First-principles data

r2SCAN+rVV10 run on freestanding Hf0.5Zr0.5O2 membrane with (011) faces and 8 cation layers, derived from the polar oIII polymorph (Pca2_1), polar along c, Hf and Zr ordered in alternate layers, positive face carrying 1 extra OH⁻ and negative face 1 extra H⁺ per 37 Å² (remark: not checked against measurements) finished: cation interlayer relaxation Δd_1,2 vs. bulk (counted from the P+ surface) = -21.9 %, cation interlayer relaxation Δd_2,3 vs. bulk (counted from the P+ surface) = 10.3 %, cation interlayer relaxation Δd_3,4 vs. bulk (counted from the P+ surface) = -3.1 %, cation interlayer relaxation Δd_4,5 vs. bulk (counted from the P+ surface) = 2.6 %, cation interlayer relaxation Δd_5,6 vs. bulk (counted from the P+ surface) = -2.3 %, cation interlayer relaxation Δd_6,7 vs. bulk (counted from the P+ surface) = 4.6 %
r2SCAN+rVV10 run on freestanding HfO2 membrane with (111) faces and 8 cation layers, derived from the polar oIII polymorph (Pca2_1), polarization along c, H2O adsorbed on both sides, 4 per side per 45 Å² surface cell (remark: not checked against measurements) finished: cation interlayer relaxation Δd_1,2 vs. bulk (counted from the P+ surface) = 0.9 %, cation interlayer relaxation Δd_2,3 vs. bulk (counted from the P+ surface) = 0.8 %, cation interlayer relaxation Δd_3,4 vs. bulk (counted from the P+ surface) = 0.7 %, cation interlayer relaxation Δd_4,5 vs. bulk (counted from the P+ surface) = 0.7 %, cation interlayer relaxation Δd_5,6 vs. bulk (counted from the P+ surface) = 0.8 %, cation interlayer relaxation Δd_6,7 vs. bulk (counted from the P+ surface) = 0.7 %
r2SCAN+rVV10 run on free-standing (-101) slab of monoclinic (P21/c) ZrO2 with 8 cation layers, after adsorption of 4 H2O per 35 Å² on each of the two surfaces (remark: not checked against measurements) finished: bulk-referenced out-of-plane strain between cation planes 1 and 2 (labeled from the surface, two-face average) = -3.8 %, bulk-referenced out-of-plane strain between cation planes 2 and 3 (labeled from the surface, two-face average) = 1.4 %, bulk-referenced out-of-plane strain between cation planes 3 and 4 (labeled from the surface, two-face average) = 0.4 %, bulk-referenced out-of-plane strain between cation planes 4 and 5 (labeled from the surface, two-face average) = -0.2 %